DFT results

Q: What does r2SCAN+rVV10 give for LaAgTe2 in P21/c?
A: The effective electron mass at 11° to the [101] direction is 0.23 mₑ, the me*[010] is 0.39 mₑ and the effective electron mass at 16° to the [10−1] direction is 1.2 mₑ.

Q: What does r2SCAN meta-GGA give for barium molybdate (BaMoO4) in I4_1/amd?
A: The me* (∥ ab) is 1.2 mₑ and the me* along c is 1.2 mₑ.

Task: estimate the r2SCAN meta-GGA result for BaCuF7Mg in P2_1/c.
Answer: electron mass parallel to the a-axis 21 mₑ

Q: What does r2SCAN+U give for Ag2Co2GeO6 in C2/m?
A: The me* (2° from c*) is 0.32 mₑ, the me*[010] is 0.46 mₑ and the me* (2° from [100]) is 0.55 mₑ.

Task: estimate the r2SCAN+rVV10 result for S4Se2Ta2V in Cm.
Answer: electron mass parallel to the a-axis 2.1 mₑ and me*[010] 5.6 mₑ

Q: What does r2SCAN meta-GGA give for BaTa2F12 in P1?
A: The electron effective mass at 9° from the normal to the ac plane is 39 mₑ.

Task: estimate the r2SCAN meta-GGA result for H2KO4Sb2Te2 in R-3.
Answer: me* (∥ ab) 0.64 mₑ and me* along c 0.76 mₑ

Task: estimate the r2SCAN+rVV10 result for C13H14N2O in P-1.
Answer: effective electron mass at 24° to the [1−1−1] direction 1.7 mₑ, electron effective mass at 26° from the normal to the bc plane 6.0 mₑ and effective electron mass at 19° to the [11−1] direction 9.6 mₑ